formula & symmetry & functional & smallest supercell area lattice-matched to diamond(001) within 2% [Å²] & in-plane strain ε at the optimal simple epitaxial match with diamond(001) [%] \\
\hline
HfN2Pa2Si & Pmmn, No. 59 & DFT (r2SCAN) & 13 & 0.5 \\